DFT results

- Ba2LaNbO6 (C2/m): GAM (remark: doubtful: it includes the strain energy of another functional's geometry) energy of formation -2.66 eV/atom
- InTa3 (Pm-3n): PET-OMAD-S (machine-learned potential) energy of formation 0.08 eV/atom
- Ta2V4C3 (P3m1): r2SCAN-L (remark: doubtful: it includes the strain energy of another functional's geometry) energy of formation -0.54 eV/atom
- AgAs2In3Se2 (P-4m2): r2SCAN energy of formation -0.46 eV/atom
- Cd2Pb4S3SeTe2 (Cm): PBEsol energy of formation -0.45 eV/atom
- Cd2GeN4Si (I-4): GAM energy of formation -0.02 eV/atom
- Pt2S6SeSn2Te (Cm): rVV10 (remark: doubtful: it relaxed to a cell whose proportions differ from the given one's by over 8%) energy of formation -0.43 eV/atom
- Li2CuBiS4 (I-42m): HSE06 energy of formation -0.61 eV/atom
- Cd2Rb2SnTe4 (C2/m): PBEsol energy of formation -0.61 eV/atom
- ZnInGaZrN4 (Pm): r2SCAN energy of formation -0.62 eV/atom
- Ge4S2SeTe (Cm): PET-OMAD-S (machine-learned potential) energy of formation -0.20 eV/atom
- Ge3Pb3C2 (Pmm2): HSE06 energy of formation 0.60 eV/atom
- Ni2InSb (P-6m2): LDA energy of formation -0.19 eV/atom
- HfZrMoIr (F-43m): PET-OMat-S (machine-learned potential) energy of formation -0.56 eV/atom
- GeSi5Sn2 (R3m): LDA (remark: doubtful: it includes the strain energy of another functional's geometry) energy of formation 0.12 eV/atom
- HfZrTiTeO5 (P1): BEEF-vdW energy of formation -2.76 eV/atom
- CdSc4Sn4Zn3 (Imm2): rev-vdW-DF2 (remark: doubtful: it includes the strain energy of another functional's geometry) energy of formation -0.41 eV/atom
- Cd4SeTe5Zn2 (Cm): HSE06 energy of formation -0.62 eV/atom
- HgW3 (Pm-3n): LDA (remark: doubtful: it includes the strain energy of another functional's geometry) energy of formation 0.51 eV/atom
- BrHSnTe (R3m): RPA@r2SCAN energy of formation 0.04 eV/atom
- Pd5Ta (Cmmm): r2SCAN energy of formation -0.41 eV/atom
- BePb3S4 (C2/m): PET-OMat-S (machine-learned potential) energy of formation -0.52 eV/atom
- Tl2PBi (I-42d): r2SCAN+SOC (remark: doubtful: it includes the strain energy of another functional's geometry) energy of formation 0.17 eV/atom
- FeHfTi2 (Immm): MS0 energy of formation -0.21 eV/atom